First-principles data

PW91 predicts that the (112̄0) surface of wurtzite indium monoantimonide (9.4 Å film) (remark: doubtful: it includes the strain energy of another functional's geometry) has a surface energy of 0.33 J/m^2.
r²SCAN gives the (001) surface of Th2CeO6 (Immm) (5.8 Å film) a surface energy of 1.47 J/m^2.
RPBE+D3 predicts that the (10-10) surface of hcp Cd (P63/mmc) (5.1 Å film) (remark: doubtful: it includes the strain energy of another functional's geometry) has a surface energy of 0.52 J/m^2. When Cd (phase not stated) is measured, the mean surface energy is 0.675 J/m² (563 to 573 K).
PET-OMat-S (machine-learned potential) gives the (001) surface of rutile titanium(IV) oxide (P4₂/mnm) (7.4 Å film) a surface energy of 1.51 J/m^2. Measurements on TiO2 (rutile, P42/mnm) find a mean surface energy of 2.2 J/m² (surface enthalpy).
GGA-PBE predicts that the (11-20) surface of alpha-GeTe (R3m) (22.9 Å film) (remark: doubtful: it includes the strain energy of another functional's geometry) has a surface energy of 0.24 J/m^2.
EAM (force field) gives the (101̄0) surface of CuAl (R3̄m) (5.6 Å film) a surface energy of 1.46 J/m^2.
PET-OMAD-S (machine-learned potential) gives the (010) surface of Si₂GeN₄ (P2₁/m) (4.4 Å film) a surface energy of 2.66 J/m^2.
GGA-PBE predicts that the (001) surface of Al₁₂Mo (Im3̄) (11.4 Å film) has a surface energy of 1.17 J/m^2.
GGA-PBE gives the (001) surface of zinc tin trioxide (C2/m) (18.0 Å film) a surface energy of 0.58 J/m^2.
MACE-MPA-0 (machine-learned potential) gives the (001) surface of BiSn (Cmce) (9.7 Å film) a surface energy of 0.26 J/m^2.
PET-OMat-S (machine-learned potential) gives the (112̄0) surface of Nb₄C₃ (R3̄m) (6.2 Å film) a surface energy of 2.82 J/m^2.
r2SCAN+SOC predicts that the (110) surface of LuNaSSe (I41md) (11.9 Å film) (remark: doubtful: it includes the strain energy of another functional's geometry) has a surface energy of 0.73 J/m^2.
rSCAN predicts that the (110) surface of chalcopyrite silver aluminium diselenide (10.4 Å film) (remark: doubtful: it includes the strain energy of another functional's geometry) has a surface energy of 0.41 J/m^2.
GGA-PBEsol gives the (110) surface of NiPtK₄H₄ (P4/mmm) (11.4 Å film) a surface energy of 0.23 J/m^2.
BLYP gives the (112̄0) surface of SnMgAs₂ (R3m) (8.6 Å film) (remark: doubtful: it includes the strain energy of another functional's geometry) a surface energy of 0.38 J/m^2.
EAM (force field) gives the (0001) surface of hcp Ru (P63/mmc) (10.6 Å film) a surface energy of 3.03 J/m^2.